Calculated properties

Compound; Symmetry; Theory; Result
BiInSi2Te6; R3; r2SCAN+rVV10; "density ρ 5.88 g/cc; energy above the lowest-energy combination of other phases -1 meV atom⁻¹; cohesive energy 3.25 eV atom⁻¹"
MoRuB; Pmma, No. 51; r2SCAN; "density ρ 10.00 g/cc; cohesive energy 6.33 eV atom⁻¹; electronic DOS g(E_F) 0.558 per eV per atom"